First-principles data

With GGA-PBEsol, we obtain for GaRhSr (space group #129) an elastic tensor component C33 of 40.87 GPa, an elastic tensor component C44 of 23.48 GPa, a ħω_p (directional average) of 1.825 eV, an unscreened plasma energy in the basal plane of 1.767 eV, a Drude ħω_p (c-axis component) of 1.937 eV and a ρ0λ averaged over transport directions of 49.08 10⁻¹⁶ Ω m². Calculations on Ca2Pt3Si (space group R-3m) with HSE06 hybrid DFT yield an elastic tensor component C33 of 242.5 GPa, an elastic tensor component C44 of 29.55 GPa, a VRH Poisson's ratio of 0.321, an aggregate compressional wave velocity VP of 4.355 km/s, a speed of sound (shear waves, polycrystal) of 2.235 km/s and a Debye temperature from elastic constants of 284.5 K. Calculations on Ca2RuZn6 (space group #164) with GGA-PBEsol yield an elastic tensor component C33 of 107.2 GPa, an elastic tensor component C44 of 34.43 GPa, a VRH Poisson's ratio of 0.323, an aggregate compressional wave velocity VP of 4.290 km/s, a speed of sound (shear waves, polycrystal) of 2.193 km/s and a Debye temperature from elastic constants of 281.6 K. With rVV10, we obtain for MoReS3Te (space group #156) an elastic tensor component C33 of 57.67 GPa, an elastic tensor component C44 of 11.81 GPa and a VRH Poisson's ratio of 0.262. Calculations on CHf4N (space group #119) with GGA-PBEsol yield an elastic tensor component C33 of 284.6 GPa, an elastic tensor component C44 of 108.9 GPa, a ħω_p (directional average) of 3.871 eV, an unscreened plasma energy in the basal plane of 3.668 eV, a Drude ħω_p (c-axis component) of 4.246 eV and a ρ0λ averaged over transport directions of 16.55 10⁻¹⁶ Ω m². With GGA-PBEsol, we obtain for Pd4W (space group #87) an elastic tensor component C33 of 334.2 GPa, an elastic tensor component C44 of 133.5 GPa, a VRH Poisson's ratio of 0.327, an aggregate compressional wave velocity VP of 5.179 km/s, a speed of sound (shear waves, polycrystal) of 2.629 km/s and a Debye temperature from elastic constants of 359.5 K. With HSE06 hybrid DFT, we obtain for Hf2In (space group #194) an elastic tensor component C33 of 229.8 GPa, an elastic tensor component C44 of 54.76 GPa, a highest zone-center phonon frequency of the computed cell of 177.5 cm-1, a VRH Poisson's ratio of 0.292, an aggregate compressional wave velocity VP of 3.921 km/s and a speed of sound (shear waves, polycrystal) of 2.126 km/s. With HSE06 hybrid DFT, we obtain for N2Sc3 (space group #164) an elastic tensor component C33 of 249.4 GPa, an elastic tensor component C44 of 52.08 GPa, a VRH Poisson's ratio of 0.236, an aggregate compressional wave velocity VP of 8.013 km/s, a speed of sound (shear waves, polycrystal) of 4.710 km/s and a Debye temperature from elastic constants of 644.1 K. Calculations on Hf3N4Zr (space group #123) with GGA-PBEsol yield an elastic tensor component C33 of 608.4 GPa, an elastic tensor component C44 of 122.5 GPa, a VRH Poisson's ratio of 0.253, an aggregate compressional wave velocity VP of 6.384 km/s, a speed of sound (shear waves, polycrystal) of 3.670 km/s and a Debye temperature from elastic constants of 537.5 K. With DFT-LDA, we obtain for BiBr6CsZn (space group #149) an elastic tensor component C33 of 16.49 GPa, an elastic tensor component C44 of 7.16 GPa, a VRH Poisson's ratio of 0.367, an aggregate compressional wave velocity VP of 2.292 km/s, a speed of sound (shear waves, polycrystal) of 1.050 km/s and a Debye temperature from elastic constants of 106.3 K. Calculations on AgLu2Pd (space group #123) with r2SCAN meta-GGA yield an elastic tensor component C33 of 121.7 GPa, an elastic tensor component C44 of 38.80 GPa, a VRH Poisson's ratio of 0.329, an aggregate compressional wave velocity VP of 3.550 km/s, a speed of sound (shear waves, polycrystal) of 1.794 km/s and a Debye temperature from elastic constants of 216.9 K. Calculations on BaCu2O4 (space group #88) with GGA-PBEsol yield an elastic tensor component C33 of 263.2 GPa, an elastic tensor component C44 of 31.03 GPa, a VRH Poisson's ratio of 0.372, an aggregate compressional wave velocity VP of 5.105 km/s, a speed of sound (shear waves, polycrystal) of 2.305 km/s and a Debye temperature from elastic constants of 328.5 K. Calculations on AsFrNa2O4 (space group #121) with GGA-PBEsol yield an elastic tensor component C33 of 57.46 GPa, an elastic tensor component C44 of 15.08 GPa, a VRH Poisson's ratio of 0.310, an aggregate compressional wave velocity VP of 3.732 km/s, a speed of sound (shear waves, polycrystal) of 1.956 km/s and a Debye temperature from elastic constants of 252.4 K. With HSE06 hybrid DFT, we obtain for CaIr2Y (space group #123) an elastic tensor component C33 of 146.3 GPa, an elastic tensor component C44 of 60.79 GPa, a VRH Poisson's ratio of 0.298, an aggregate compressional wave velocity VP of 4.019 km/s, a speed of sound (shear waves, polycrystal) of 2.157 km/s and a Debye temperature from elastic constants of 265.8 K. With GGA-PBEsol, we obtain for Cd3Ni2Zr (space group #191) an elastic tensor component C33 of 193.1 GPa, an elastic tensor component C44 of 51.98 GPa, a VRH Poisson's ratio of 0.352, an aggregate compressional wave velocity VP of 4.474 km/s, a speed of sound (shear waves, polycrystal) of 2.139 km/s and a Debye temperature from elastic constants of 276.8 K. With HSE06 hybrid DFT, we obtain for Ba2Al4Si3Ge (space group P-4m2) an elastic tensor component C33 of 123.8 GPa, an elastic tensor component C44 of 46.91 GPa, a VRH Poisson's ratio of 0.272, an aggregate compressional wave velocity VP of 5.130 km/s, a speed of sound (shear waves, polycrystal) of 2.872 km/s and a Debye temperature from elastic constants of 339.3 K. Calculations on Co3GeY2 (space group #166) with GGA-PBEsol yield an elastic tensor component C33 of 221.5 GPa, an elastic tensor component C44 of 29.09 GPa, a highest zone-center phonon frequency of the computed cell of 288.6 cm-1, a VRH Poisson's ratio of 0.338, an aggregate compressional wave velocity VP of 5.121 km/s and a speed of sound (shear waves, polycrystal) of 2.531 km/s. Calculations on F3Na3O3Te (space group #146) with GGA-PBEsol yield an elastic tensor component C33 of 60.17 GPa, an elastic tensor component C44 of 23.61 GPa, a VRH Poisson's ratio of 0.267, an aggregate compressional wave velocity VP of 4.568 km/s, a speed of sound (shear waves, polycrystal) of 2.574 km/s and a Debye temperature from elastic constants of 357.3 K. Calculations on Sr2AuO2Cl (space group R-3m) with GGA-PBEsol yield an elastic tensor component C33 of 83.48 GPa, an elastic tensor component C44 of 13.99 GPa, a VRH Poisson's ratio of 0.353, an aggregate compressional wave velocity VP of 3.735 km/s, a speed of sound (shear waves, polycrystal) of 1.782 km/s and a Debye temperature from elastic constants of 214.2 K. With GGA-PBEsol, we obtain for Au2Cu3 (space group #166) an elastic tensor component C33 of 265.4 GPa, an elastic tensor component C44 of 33.84 GPa, a ħω_p (directional average) of 6.597 eV, an unscreened plasma energy in the basal plane of 6.596 eV, a Drude ħω_p (c-axis component) of 6.598 eV and a ρ0λ averaged over transport directions of 10.38 10⁻¹⁶ Ω m². Calculations on Y3ZnNiCuAl3 (space group P-6) with GGA-PBEsol yield an elastic tensor component C33 of 107.5 GPa, an elastic tensor component C44 of 68.76 GPa, a VRH Poisson's ratio of 0.298, an aggregate compressional wave velocity VP of 5.225 km/s, a speed of sound (shear waves, polycrystal) of 2.803 km/s and a Debye temperature from elastic constants of 351.5 K. With WC, we obtain for F6SnSr (space group #149) an elastic tensor component C33 of 58.79 GPa, an elastic tensor component C44 of 30.68 GPa, a VRH Poisson's ratio of 0.328, an aggregate compressional wave velocity VP of 3.321 km/s, a speed of sound (shear waves, polycrystal) of 1.681 km/s and a Debye temperature from elastic constants of 215.9 K. Calculations on Al3Hf2Ti2 (space group #191) with GGA-PBEsol yield an elastic tensor component C33 of 221.2 GPa, an elastic tensor component C44 of 67.59 GPa, a VRH Poisson's ratio of 0.204, an aggregate compressional wave velocity VP of 5.698 km/s, a speed of sound (shear waves, polycrystal) of 3.474 km/s and a Debye temperature from elastic constants of 439.6 K. Calculations on CSb2Ti6 (space group #189) with GGA-PBEsol yield an elastic tensor component C33 of 204.5 GPa, an elastic tensor component C44 of 94.87 GPa, a VRH Poisson's ratio of 0.274, an aggregate compressional wave velocity VP of 6.210 km/s, a speed of sound (shear waves, polycrystal) of 3.463 km/s and a Debye temperature from elastic constants of 458.1 K. With DFT-LDA, we obtain for LiCdSBr (space group P3m1) an elastic tensor component C33 of 46.14 GPa, an elastic tensor component C44 of 9.24 GPa, a VRH Poisson's ratio of 0.375, an aggregate compressional wave velocity VP of 3.724 km/s, a speed of sound (shear waves, polycrystal) of 1.666 km/s and a Debye temperature from elastic constants of 194.2 K. Calculations on BiGaGe (space group #166) with DFT-LDA yield an elastic tensor component C33 of 106.3 GPa, an elastic tensor component C44 of 23.41 GPa, a VRH Poisson's ratio of 0.287, an aggregate compressional wave velocity VP of 3.478 km/s, a speed of sound (shear waves, polycrystal) of 1.900 km/s and a Debye temperature from elastic constants of 208.4 K. With GGA-PBEsol, we obtain for Pt4Ti3 (space group #139) an elastic tensor component C33 of 320.2 GPa, an elastic tensor component C44 of 87.95 GPa and a VRH Poisson's ratio of 0.356. With GGA-PBEsol, we obtain for Ag5Sc (space group #189) an elastic tensor component C33 of 185.1 GPa, an elastic tensor component C44 of 27.30 GPa, a ħω_p (directional average) of 5.064 eV, an unscreened plasma energy in the basal plane of 4.572 eV, a Drude ħω_p (c-axis component) of 5.928 eV and a ρ0λ averaged over transport directions of 12.68 10⁻¹⁶ Ω m². With HSE06 hybrid DFT, we obtain for AlGaSe5 (space group #82) an elastic tensor component C33 of 90.01 GPa, an elastic tensor component C44 of 18.09 GPa, a VRH Poisson's ratio of 0.105, an aggregate compressional wave velocity VP of 3.285 km/s, a speed of sound (shear waves, polycrystal) of 2.183 km/s and a Debye temperature from elastic constants of 241.8 K. Calculations on Mo3NbTa (space group #107) with GGA-PBEsol yield an elastic tensor component C33 of 428.2 GPa, an elastic tensor component C44 of 78.81 GPa, a ħω_p (directional average) of 7.116 eV, an unscreened plasma energy in the basal plane of 7.385 eV, a Drude ħω_p (c-axis component) of 6.544 eV and a ρ0λ averaged over transport directions of 7.791 10⁻¹⁶ Ω m². With DFT-LDA, we obtain for Ge2PbSeTe2 (space group #156) an elastic tensor component C33 of 53.84 GPa, an elastic tensor component C44 of 35.42 GPa and a VRH Poisson's ratio of 0.226. Calculations on BiCsF6Zn (space group #149) with HISS yield an elastic tensor component C33 of 25.66 GPa, an elastic tensor component C44 of 8.87 GPa, a VRH Poisson's ratio of 0.379, an aggregate compressional wave velocity VP of 2.815 km/s, a speed of sound (shear waves, polycrystal) of 1.244 km/s and a Debye temperature from elastic constants of 151.2 K.